Simulation summary

When stishovite (SiO2) (space group P42/mnm) is calculated with DFT-r2SCAN (remark: doubtful: it includes the strain energy of another functional's geometry), the energy relative to the Cm structure is 121.9 meV/atom. We ran PET-MAD-S 1.6 (machine-learned potential) on 3C-SiC (space group F-43m) and found that its energy relative to the Cm structure is -978.1 meV/atom.